DFT results

Calculations on a (100) slab of ZrPtSi2 [Pmn21] (4.1 Å thick layer) with WC yield an average DOS within approximately ±0.2 eV of the Fermi level of 0.461 states/eV per atom.